1. Ce₂GeCl₂ (P-3m1, #164): DFT (LDA) (remark: doubtful: it includes the strain energy of another functional's geometry) formation energy -1.5 eV/atom
2. Ga₅B₃N₇As (P3m1, #156): DFT-r2SCAN density of states within about 0.4 eV of the Fermi level 0.075 states/eV per atom
3. Nb₈Re (I4/mmm, #139), at 8 GPa: GAM volume 17 Å³/atom
4. Al2Sn2O7 (C2/c), on the lattice of Al2Ge2O7: revTPSS calculated smallest direct gap 2.235 eV
5. Ru2FeAl (Fm-3m): DFT-HSE06 (remark: not the ground state) magnetic moment 0.8 μB/atom
6. Rb₂TaBr₆ (Fm-3m, #225): PET-MAD-S 1.6 (machine-learned potential) (remark: without LO-TO splitting) highest zone-center phonon 209 cm-1
7. C4OS5 (Pc), at 2 GPa: DFT (LDA) electron effective mass 1.31 m_e
8. bcc tungsten, -1% uniaxial strain along [110]: DFT-r2SCAN density of states within about 0.2 eV of the Fermi level 0.391 states/eV per atom, mean Fermi velocity 8.457 10⁵ m/s, energy relative to the unstrained cell 2.397 meV/atom, uniaxial stress, positive in tension -4.636 GPa